{"compound": "wurtzite GaN", "space_group": "#186", "system": "Be_Ga-F_N pair, total magnetization (μB): 1 for q = 0, 0 for q = -1", "method": "HISS", "remark": "one charge is never the lowest (negative U)", "ΔQ (0/-1) [amu^½ Å]": 3.75, "peak atomic displacement for the 0/-1 charge-state pair [Å]": 0.33}